Q: What does r2SCAN+rVV10 give for SiH(NMe2)3 adsorbed on Si(100)-(2×1), with one Cl on each dimer atom (molecularly adsorbed at 0.85 per nm²) (remark: the gap nearly closes, so it's sensitive to the cell and method)?
A: The surface deformation energy is 0.00 eV, the deformation energy of the adsorbate is 0.01 eV, the ΔE_int of the deformed adsorbate and slab is -0.51 eV and the nonlocal correlation contribution to the adsorption energy (dispersion) is -0.37 eV.